| Compound | Symmetry | System | Functional | Remark | Surface formation energy [J m-2] |
|---|---|---|---|---|---|
| tetragonal Y5Al3C4 | P4/mbm | (310) slab | r2SCAN+rVV10 | - | 1.74 |
| CdIn2S4 | Fd-3m | (110) surface | r2SCAN | may be polar | 0.59 |
| La5Si3 | C2/m | (001) surface | r2SCAN | - | 0.88 |
| spinel Ni2GeO4 | - | (310) slab | r2SCAN | - | 1.80 |
| trirutile-type NiTa2O6 | - | (111) slab | r2SCAN | - | 1.35 |
| monoclinic HfSi2O6 | C2/c | (21-1) slab | r2SCAN | perhaps lowered by a distortion | 1.49 |
| cubic Mo4Ni2N | Fd-3m | (331) slab, spin-unpolarized | r2SCAN | - | 2.85 |
| tetragonal Li2HgSnTe4 | I-42m | (100) slab | r2SCAN+rVV10 | perhaps lowered by a distortion | 0.40 |